DFT results

Crystal, Space group, Functional, Computed minimum direct band gap (G0W0+SOC) [eV], Computed energy difference between the lowest direct and fundamental quasiparticle gaps (G₀W₀ including spin–orbit coupling) [eV]
Mg2CdO3, P-3m1, G0W0 from r2SCAN (with r2SCAN's spin-orbit coupling added), 4.47, 0.13